Calculated properties

Formula & System & Method & Remark & Molecular adsorption energy (negative if bound) [eV] \\
\hline
amorphous SiO2 surface bearing 4.1 OH groups per nm² & (cyclopentadienyl)tris(dimethylamido)hafnium adsorbed on a full inhibitor layer of butyl(dimethylamino)dimethylsilane (bound by SiMe2(nBu)(NMe2) + H* → SiC6H15* + C2H7N; 2.1 per nm²), in-plane cell area 1.45 nm² & HSE06-D3(BJ)//r2SCAN+rVV10 & not checked against measurements; one patch of a glass that a learned potential made; the slab has a lower form & -0.83 \\
bare W(110) slab & HfCl4 adsorbed on a full inhibitor layer of diethyl disulfide (bound by Et2S2 → 2 C2H5S*; 2.7 per nm²), less one molecule per cell,, in-plane cell area 1.48 nm² & r2SCAN+rVV10 & not checked against measurements; it binds more strongly between the inhibitors & -0.61 \\
bare Ru(0001) & H2 adsorbed on a full inhibitor layer of 3-hexyne (bound by hexyne → C6H9* + ½ H2; 3.2 per nm²), 1.57 nm² cell & optB88-vdW//r2SCAN+rVV10 & r2SCAN+rVV10 missed its lab check on layers' densities and losses & -0.09 \\
amorphous Al2O3 surface bearing 7.2 OH groups per nm² & bis(tert-butylimido)bis(dimethylamido)molybdenum adsorbed on a full inhibitor layer of bis(dimethylamino)dimethylsilane (bound by SiMe2(NMe2)2 + H* → SiC4H12N* + C2H7N; 1.8 per nm²), less one molecule per cell,, in-plane cell area 1.11 nm² & HSE06-D3(BJ)//r2SCAN+rVV10 & not checked against measurements; crowded by its periodic images; it binds more strongly between the inhibitors; one patch of a glass that a learned potential made; the slab has a lower form & -1.36 \\